Compound & Space group & Case & Method & Result \\
\hline
SrCaN$_4$ & C2 & Ba$_\text{Ca}$, 25% Ba substitution & WC & electronic density of states near the Fermi level (within about 0.4 eV) 0.464 states/eV per atom \\
K$_2$CN$_2$ (potassium cyanamide) & C2/m & Sr$_\text{K}$, 1 in every 14 substituted & DFT (r2SCAN) & cell parameter a 5.804 Å; lattice constant b 5.732 Å; lattice constant c 5.871 Å; average nearest-neighbor distance at the 10-coordinate dopant site 2.930 Å; per-atom volume change ΔV/V$_0$ 2.836 % \\
NaAlP$_2$Se$_6$ & - & As$_\text{P}$ in a sheet, 12.5% As substitution & DFT (r2SCAN) & valence band maximum below the vacuum level 6.5 eV \\
Ir$_3$B$_2$ & Fdd2 & V$_\text{Ir}^{×}$ (site 1 of 2), supercell of 30 atoms & DFT (r2SCAN) & average nearest-neighbor outward relaxation at the defect site -0.025 Å; max. displacement of host atoms 0.099 Å \\
BaCa$_3$Pd & Pm$\bar{3}$m & V$_\text{Ca}^{×}$, supercell of 35 atoms & DFT (PBEsol) & electronic density of states near the Fermi level (within about 0.4 eV) 0.902 states/eV per atom \\
GeS$_2$ (germanium disulfide) & I$\bar{4}$2d & Nb$_\text{Ge}$, 1 in every 10 substituted & DFT (PBEsol) & total spin moment per cell 1 μB; maximum atom-resolved spin moment 0.438 μB \\
Zr6Fe7 & R-3m & (10-11) surface, 8.5 Å film & DFT (PBEsol) & electronic density of states near the Fermi level (within about 0.2 eV) 1.276 states/eV per atom; electron spin polarization in an energy window around E$_F$ -12.79 %; maximum atom-resolved spin moment 2.134 μB \\
Mg$_3$Zr$_4$ & P6$_3$/m & Sn$_\text{Mg}$, 1 in every 12 substituted & DFT (r2SCAN) & substitution energy -1.1 eV \\